Calculated properties

Compound, Space group, System, Theory, Remark, Result
N on O's site near the interface of amorphous SiO2 on amorphous InGaZnO4 (model 2), -, at a depth of 3.5 Å in amorphous InGaZnO4 from interface 1, TASK, one site in one model; shallow levels aren't counted; includes a wider rearrangement of the stack, lowest-formation-energy charge state with the Fermi level at the valence band edge of amorphous InGaZnO4 5 e
"reactant-side complex (gas-phase ligand exchange, MoOCl3 + Al(C2H5)3 → MoO(C2H5)Cl2 + Al(C2H5)2Cl)", -, spin-1/2 state, r2SCAN-D4//ωB97X-D3(BJ), not checked against measurements, ΔH_298 with respect to the isolated reactants -55.7 kJ/mol
4H-SiC, P63mc, "C on Si's site next to F on C's site, 4H polytype, charge 0, spin 1/2, on the hexagonal site of Si and the quasi-cubic site of C, about Cs symmetry, nucleus: Si with 4 C at 1.89 to 1.93 Å, 3.02 Å from the atom with the most spin, mean of 2 alike", DFT-HSE06, -, Voronoi spin population of the atom 0.013 electrons; site-projected net spin of s character (PAW sphere) 0.003 electrons; p-projected spin magnetization within the atom's PAW sphere 0.004 electrons; atomic d spin population ρ_d (PAW sphere) 0.002 electrons
a Si vacancy near the interface of Hf0.5Zr0.5O2/SiO2 on Si(001), -, "1.7 Å into the Si from interface 1, the upper (001) face of Si against SiO2, at a site bonded to 4 Si", HISS, one site in one model; shallow levels aren't counted; a nearby site is lower; a lower state of another sort isn't counted; the defect moves or rebonds away from this site; includes a wider rearrangement of the stack, "ground-state charge state in the p-type limit (E_F at the Si VBM) 2 e; q(E_F = E_C), Si 0.00 e"
monoclinic As2Se3, P21/c, "Ag on As's site, on the 4e site with 3 Se neighbours at a mean 2.42 Å, in the growth that favours it most, with chemical potentials relative to the elements of -0.21 eV for Ag and -0.31 eV for As", r2SCAN+rVV10 with HSE06 band edges, not checked against measurements, formation energy at the VBM for charge state +2 0.14 eV; formation energy at the VBM for charge state +1 0.67 eV; formation energy at the VBM for charge state 0 1.17 eV; formation energy at the VBM for charge state -1 2.19 eV; formation energy at the VBM for charge state -2 3.40 eV; formation energy (E_F = E_g/2) 1.17 eV
amorphous indium gallium zinc oxide with an atomic ratio of In:Ga:Zn = 5:1:6, -, "In atom (bonded to 4 O; to 5 O without the defect; 2.48 Å from the defect) at an O vacancy holding one H (charge +1; as H on metal; the missing O was bonded to 2 In and 1 Ga; nearest metals Ga at 1.8 Å, In at 2.5 Å, In at 2.5 Å, Zn at 3.2 Å and In at 3.6 Å)", DFT-r2SCAN, "such values missed their lab check, which had only other elements; a learned potential made the glass", ¹¹⁵In quadrupolar coupling constant C_Q -375 MHz; quadrupolar asymmetry parameter η_Q 0.81
Cl on O's site in amorphous InGaZnO4 of low density (5.53 g/cm³), -, "at an O site originally bonded to In at 2.14 Å, In at 2.18 Å, In at 2.25 Å, In at 2.26 Å", HISS, "a learned potential made the glass; not checked against measurements; one site in one model; one of its charges may have a lower form; the ion has left its site, so it's more like an interstitial near a neutral vacancy", (+1/-1) transition level below the conduction band -0.42 eV
hexagonal wurtzite Al0.67Sc0.33N(0001) slab between the Ti-terminated (111) surfaces of two TiN electrodes shorted together, -, "8 cation planes thick, ordered alloy with zigzag chains of the rarer cation, rock-salt TiN strained to fit the film, abrupt single-domain model, with 1 N removed and 1 O added for each outermost cation at its top interface, at the bottom electrode", PBEsol with a finer k-mesh on r2SCAN+rVV10 geometries, "the same calculation in r2SCAN+rVV10 missed its lab check; the electrode is strained by up to 5.6%; a band edge is near the Fermi level in r2SCAN+rVV10, so carriers may spill into the film; includes any change in the interface's bonding", electron barrier with polarization pointing away from the electrode minus that with it pointing toward the electrode -1.18 eV